{"formula": "YCl3", "case": "2D form", "xc": "PBE", "conduction band minimum below the vacuum level [eV]": 3.3}
{"formula": "In2Ga3AlP6", "sg": "P3m1", "xc": "SevenNet-l3i5 (machine-learned potential)", "Voigt–Reuss–Hill shear modulus [GPa]": 35.67, "Hill-averaged Young's modulus [GPa]": 90.01, "stiffness matrix element C11 [GPa]": 111.8, "stiffness matrix element C12 [GPa]": 36.75, "stiffness matrix element C13 [GPa]": 33.98, "stiffness matrix element C33 [GPa]": 134.4}